First-principles data

[LC-ωPBE-D3(BJ)/SMD//B3LYP-D4] the aqueous cleavage of the Si-Si bond of Si(SiH3)2F-SiH3 (a cluster model of silicon) by HF with H3O⁺, 3 further explicit waters, etchant at 1 mol/L, its parts already together, associative path (remark: this method missed its lab check): Gibbs energy barrier at 25 °C (largest rise from the reactants or any minimum reached first) = 147.9 kJ/mol, log10 of the Eyring rate per bond in s⁻¹ (25 °C, 1 mol/L of preassociated etchant) = -13.1
[r²SCAN+rVV10//rev-vdW-DF2] Al(CH3CH(CH2)CH3)3 adsorbed on Al/Ni-terminated NiAl(110) precovered with 2.4 Me-amd per nm², 1.64 nm² cell, Me-amd: N,N'-dimethylacetamidinate (remark: the same calculation in rev-vdW-DF2 missed its lab check on clean surfaces; it may split as it lands; an adsorbed state may be short-lived; it binds differently on the clean surface): change in adsorption energy from the clean surface (positive if weaker) = 0.62 eV
[ωB97M-V//ωB97X-D3(BJ)] exit-channel complex of the protolysis Pt(CH2CHCH2)2(g) + CH3CH2OH(g) → Pt(CH2CHCH2)(CH3CH2O)(g) + CH3CHCH2(g), spin multiplicity 1 (remark: not checked against measurements): enthalpy at 298 K relative to the separated reactants = -11.9 kJ/mol
[PBEsol] bare (010) surface of β-Ga2O3, band of the symmetric C-H stretch of CH3 bonded to Si (3 modes per cell) at the reacting site after the step SiMe3(NMe2) → SiMe3* + NMe2*, cell area 1.4 nm² (remark: the product may have lower forms): mean length of the stretching bonds = 1.106 Å